{"compound": "Zr4HCl4", "space_group": "R3m, no. 160", "method": "r2SCAN+rVV10", "remark": "the magnetic order is undecided", "site magnetic moment (max.) [μB]": 0.08, "net magnetization [T]": 0.03, "abs(P(EF)) [%]": 5, "magnetic energy difference ΔE = E_other − EFM (lowest-energy other order) [meV per magnetic atom]": 3}
{"compound": "Co2ZrIn", "space_group": "Fm-3m", "method": "DFT-r2SCAN", "site magnetic moment (max.) [μB]": 1.46, "net magnetization [T]": 0.00, "abs(P(EF)) [%]": 0.0, "magnetic energy difference ΔE = E_other − EFM (lowest-energy other order) [meV per magnetic atom]": -115}
{"compound": "TiTcCo", "space_group": "Ima2", "method": "DFT-r2SCAN", "remark": "the magnetic order is undecided", "site magnetic moment (max.) [μB]": 0.16, "net magnetization [T]": 0.00, "abs(P(EF)) [%]": 0.0, "magnetic energy difference ΔE = E_other − EFM (lowest-energy other order) [meV per magnetic atom]": -0.3}
{"compound": "Na2BeVF6", "space_group": "Fm-3m", "method": "r2SCAN+U", "remark": "the magnetic order is undecided", "site magnetic moment (max.) [μB]": 2.23, "net magnetization [T]": 0.32, "magnetic energy difference ΔE = E_other − EFM (lowest-energy other order) [meV per magnetic atom]": 0.0}